DFT results

## AlNbMoO7 [C2/m]
r²SCAN+rVV10 results
crystallographic density Dx: 4.22 g/cm3
E_compound − E_competing phases: 78 meV per atom
cohesive energy (E_coh): 6.29 eV/atom

## orthorhombic YPtCrO₅ [Pna2₁]
r²SCAN+U results
cell volume per atom: 11.0 A^3/atom

## hexagonal NbCu₂ [P6/mmm], no spin
r²SCAN results
cell volume per atom: 13.5 A^3/atom

## cubic CaMnFe₄O₈ [F-43m]
r²SCAN+U results
calculated band gap: 1.61 eV